Simulation summary

At the r2SCAN meta-GGA level, an O atom (bonded to 2 Ga and 1 Zn; 2.75 Å from the defect) at an O vacancy holding two H (charge 0; as two H on metals; the missing O was bonded to 4 Zn; nearest metals Zn at 1.6 Å, Zn at 1.8 Å, Zn at 2.3 Å, Zn at 2.6 Å and Zn at 3.4 Å) in amorphous Ga-Zn-O with Ga:Zn = 1:2 (remark: such values missed their lab check; a learned potential made the glass; the sign means little, as η is near 1) shows a nuclear quadrupole coupling constant C_Q of ¹⁷O of 5.07 MHz and an electric-field-gradient (EFG) asymmetry η of 0.92.

At the PBEsol (partly with r2SCAN force constants) + T-matrix and Boltzmann transport level, Ce on Ga's site in ZnInGaO4 (R3m) (ordered model, charge +1, no free-carrier scattering, 1e20 defects/cm³, averaged over directions) (remark: the same calculation in r2SCAN missed its lab check on dopants that give free carriers; the defect's scattering is probably a little low; the real, disordered material conducts heat much less well) shows a lattice thermal conductivity κ_L at room temperature including only the force-constant perturbation of the defect of 19.9 W/(m K).